Calculated properties

r2SCAN ΔSCF on r2SCAN+rVV10 geometries run on a-SiO2 with OH coverage of 4.1 nm⁻², Br atom (bonded to Hf; accepting an H bond from O; one of 4 alike) of intact adsorbed HfBr4, areal coverage of 0.69 per square nanometer (remark: not checked against measurements; one small patch, and a learned potential made the glass; the surface is metastable, as it has a lower form) finished: Br 3d5/2 binding energy shift relative to Br bonded to Hf in gas-phase HfBr4 = -1.73 eV, Br 3d5/2 binding-energy shift excluding final-state relaxation, relative to Br bound to Hf in gaseous HfBr4 = -0.98 eV, screening contribution to the Br 3d5/2 binding energy shift with respect to Br bound to Hf in gaseous HfBr4 = -0.75 eV
PBE0-D3(BJ)//ωB97X-D3(BJ) run on intermediate of the gas-phase ligand exchange TiCpCl3 + BH3 → TiHCpCl2 + BH2Cl, singlet state, old and new bonds both present (remark: not checked against measurements) finished: ΔH_298 with respect to the isolated reactants = -66.5 kJ/mol